Computed values

crystal & space group & system & theory & remark & enthalpy of formation [eV/atom] \\
\hline
Ti2Pd2GaBi & I-42d, #122 & - & r2SCAN & - & -0.51 \\
Mo2S2SeTe & Pm, #6 & two-dimensional (2D) nanosheet, 1 ML & r2SCAN+D3(BJ) & - & -0.69 \\
BaNiSb & P213 & - & r2SCAN & - & -0.71 \\
ScPdNiGa & F-43m, #216 & - & SevenNet-l3i5 (machine-learned potential) & - & -0.69 \\
Ti6VRh5 & Cmmm, #65 & - & r2SCAN+SOC & doubtful: it includes the strain energy of another functional's geometry & -0.74 \\
Sc2TaB2 & C2/c & - & r2SCAN+D3(BJ)-ATM & - & -0.27 \\
Ti3TaMo8 & Immm, #71 & - & r2SCAN+SOC & doubtful: it includes the strain energy of another functional's geometry & -0.16 \\
Sc4FeBi & C2/c, #15 & - & optB88-vdW & doubtful: it includes the strain energy of another functional's geometry & -0.38 \\
K2MgZrSeS3 & Pm, #6 & - & LDA & doubtful: it includes the strain energy of another functional's geometry & -1.55 \\
MgLaAu4Zn2 & R-3m, #166 & - & r2SCAN-L & doubtful: it includes the strain energy of another functional's geometry & -0.51 \\
Sn2Ge6Se3Te5 & Pm, #6 & - & PET-MAD-S 1.6 (machine-learned potential) & - & -0.13 \\
zeta-Ti4N3 & - & - & PBEsol & - & -1.74 \\
Hf3ScZn2Al6 & R3m & - & r2SCAN & - & -0.49 \\
Pd5Ag4Zn & P4/mmm & - & rev-vdW-DF2 & doubtful: it includes the strain energy of another functional's geometry & -0.13 \\
Mg4Hf4CuAg3Zn4 & P-43m, #215 & - & optB86b-vdW & doubtful: it includes the strain energy of another functional's geometry & -0.14 \\
Sc2InSe & R-3m & - & mBEEF & doubtful: it includes the strain energy of another functional's geometry & -1.06 \\